Calculated properties

low-density a-InGaZnO$_4$ model with ρ = 5.24 g·cm⁻³, In atom (bonded to 5 O; to 6 O without the defect; 3.59 Å from the defect) at an O vacancy holding one H (charge +1; as H on metal; the missing O was bonded to 2 Ga and 1 Zn; nearest metals Ga at 1.8 Å, Ga at 2.1 Å, Zn at 2.7 Å, In at 3.6 Å and In at 3.9 Å)
functional: HSE06 on r²SCAN geometries
remark: such values missed their lab check, which had only other elements; a learned potential made the glass
quadrupole coupling C_Q of ¹¹⁵In: -326 MHz